Calculated properties

When SnInBr₃ [R-3] is calculated with HSE06, the calculated min. direct gap is 3.13 eV, the calculated E_gap with SO coupling is 2.90 eV and the calculated smallest same-k valence-to-conduction gap with SOC is 3.09 eV.
When PuNi3-type Ni₃Y is calculated with r2SCAN, the hyperbolic spectral bandwidth Δ(ħω) is 0.00 eV and the average interband ε₂ between 800 and 2500 nm is 52.